Calculated properties

non-crystalline HfSiO₄, one He atom, at rest in the lowest-energy site of one cell, centered 3.15 Å from the nearest atom of the pristine glass, shortest contact He–O 3.15 Å by r2SCAN+rVV10 (remark: a learned potential made the glass) -> q_Bader(He) -0.01 e, displacement of the most displaced atom of the amorphous host 0.02 Å, glass-network distortion energy ΔE_dist 0.00 eV
free-standing h-BN monolayer with one hexagonal ring removed and its 6 rim atoms each terminated with one H, plus one Ta adatom by rev-vdW-DF2 on r2SCAN+rVV10 geometries (remark: the same calculation in r2SCAN+rVV10 missed its lab check; a lower state that displaces an atom of the sheet isn't counted) -> depth of the deepest binding site below the free-atom energy (positive if bound) 1.55 eV, energy at the most stable site relative to an adatom on the pristine sheet -0.88 eV
a free-standing (-101) film of 8 cation layers cut from monoclinic (P21/c) ZrO2, in-plane lattice relaxed, with areas as cut, bare by LDA on r2SCAN+rVV10 geometries (remark: not checked against measurements) -> surface energy per unit area (mean of both faces) 1.49 J/m2, ΔE vs. bulk monoclinic (P21/c) 411.2 meV per cation, magnitude of the vacuum-level offset between the two faces 0.01 eV
product complex of the gas-phase protolysis Al(N(CH3)2)3 + HCOOH → Al(N(CH3)2)2(HCOO) + HN(CH3)2, total electron spin 0 by PBE0-D3(BJ)//ωB97X-D3(BJ) (remark: not checked against measurements) -> enthalpy at 298 K with respect to the infinitely separated reactants -207.1 kJ/mol
low-density non-crystalline InGaZnO₄ (mass density 4.75 g/cm³), O atom (neighbours Ga at 1.78 Å (which has 4 O), Ga at 1.79 Å (3 O); 2.83 Å from the defect) at interstitial H (charge -1; as H on metal; nearest metals Ga at 1.6 Å, Ga at 3.3 Å, Zn at 3.5 Å, Zn at 3.5 Å and Ga at 3.6 Å) by LAK ΔSCF on r2SCAN geometries (remark: not checked against measurements; a learned potential made the glass; usually not the lowest form at this charge; includes a lasting rearrangement of the glass; without the cell's charged background, about 0.2 eV higher per unit of positive charge) -> O 1s chemical shift in binding energy, referenced to the average of all O sites in the defect-free film -1.22 eV
elementary step SiH₂OC(CH₃)(CHC(CH₃)(O))(ads) → acac(ads) + SiH₂(ads) on the Ru(101̄1) surface, acac: acetylacetonate by harmonic transition-state theory on r2SCAN+rVV10//rev-vdW-DF2 (remark: the same calculation in rev-vdW-DF2 missed its lab check on barriers; the barrier may be too low, as DFT didn't follow the whole path; a reactant or product has no intact minimum) -> log10 of the reverse rate constant in s⁻¹ at 300 °C, per site at unit coverages 5.3
inward migration of atomic nitrogen at the (110) surface of tantalum, nitrogen at 1.6 atoms per nm², moving from its lowest energy minimum at depths up to 2.15 Å to its lowest at depths of 2.15 to 4.3 Å by BEEF-vdW + harmonic transition-state theory on rescaled rev-vdW-DF2 geometries and vibrations -> log₁₀(k/s⁻¹) at 200 °C -3.1, log₁₀(k/s⁻¹) at 300 °C -0.3, log₁₀(k/s⁻¹) at 400 °C 1.7
hydrogenated amorphous silicon nitride (SiN:H) with 20% H (modelled as Si44N62H26), reaction Si-H + HF → Si-F + H2 of one molecule with one Si-H bond, at one 1.49 Å bond picked for a low product, with the attacked Si bonded to 1 H and 3 N, and the leaving H to 1 Si, with the molecule beside it, before it reacts by r2SCAN+rVV10 (remark: the glass is a bond-switching model) -> d(Si–H) between the attacked and leaving atoms 1.48 Å, Si···F separation of the attacked centre and the guest molecule's F 3.12 Å, distance between the F of the molecule and the transferred H 0.99 Å, H–H distance between the leaving and transferred atoms 2.46 Å